Computed values

HfZrCu2Ga2 [P-6m2] was studied in r2SCAN meta-GGA, where its elongation of the equilibrium morphology equals 1, its equilibrium morphology flatness equals 1.14, its Wulff-shape surface energy Σγ_hkl A_hkl/ΣA_hkl equals 1.92 J m-2, its formation energy E_f of 5 nm NPs equals -0.244 eV per atom and its equilibrium morphology sphericity equals 0.95.
Within r2SCAN meta-GGA, a (102)-oriented AgZn2AlO4 surface [I-42m] is found to have a specific surface energy of 1.24 J m-2.
Bi2SnTe4 [R-3m] was studied in HSE06 hybrid DFT, where its calculated minimum direct energy gap equals 0.80 eV.
Sc2Zr3N4 [C2/m] was studied in r2SCAN meta-GGA, where its Wulff-shape surface energy Σγ_hkl A_hkl/ΣA_hkl equals 1.56 J m-2, its fractional area of the dominant set of symmetry-equivalent faces on the Wulff polyhedron equals 64 %, its equilibrium morphology flatness equals 1.051, its elongation of the equilibrium morphology equals 1.02, its equilibrium morphology sphericity equals 0.83 and its formation energy E_f of 5 nm NPs equals -1.655 eV per atom.
Tm2C2Te [C2/c] was studied in r2SCAN meta-GGA, where its mean atomic volume equals 19.1 Å^3/atom.
Within HSE06 hybrid DFT, MgCd3Te4 [P-43m] is found to have a calculated minimum direct energy gap of 2.00 eV.
Within DFT (PBEsol), Ti6ZnSb [Pm-3] is found to have a mean atomic volume of 16.4 Å^3/atom.
Within r2SCAN meta-GGA, Mg3CdS4 [P-43m] is found to have a net magnetic moment μ of 0.00 μB per atom.
Within r2SCAN+rVV10, BaSc2O2 [I4/mmm] is found to have an enthalpy of formation of -2.46 eV per atom.
TiTa5 [P21/m] was studied in r2SCAN meta-GGA, where its mean atomic volume equals 17.9 Å^3/atom.
Within r2SCAN meta-GGA, a (130)-oriented Zr3NiB3 surface [Cmcm] (non-spin-polarized) is found to have an electron work function of 3.89 eV.
Pt18AlSiB15P [Cm] (non-spin-polarized) was studied in r2SCAN meta-GGA, where its density equals 13.83 g/cm3, its crystal binding energy relative to isolated atoms equals 5.98 eV per atom and its total density of states (TDOS) at EF equals 0.186 per eV per atom.
Within r2SCAN+rVV10, Hg4CdSe4S [I-4m2] is found to have a Debye-averaged speed of sound of 1.45 km s⁻¹, a maximum sound velocity over all directions of 3.28 km s⁻¹, a slowest speed of sound in any crystal direction of 0.94 km s⁻¹, a Zac (polycrystalline) of 23.0 MRayl and an amorphous limit of the lattice thermal conductivity at room temperature from the Cahill model of 0.33 W/m·K.
Cu8Cd3ZrSn4Te8Se8 [Imm2] was studied in HSE06 hybrid DFT, where its calculated band-gap energy equals 0.00 eV.
HgSnB4C16N16 [P-3m1] was studied in HSE06+D3, where its mean atomic volume equals 16.9 Å^3/atom.
Within HSE06 hybrid DFT, SrB2O4 (strontium metaborate) [Pbcn] is found to have a calculated minimum direct energy gap of 6.94 eV.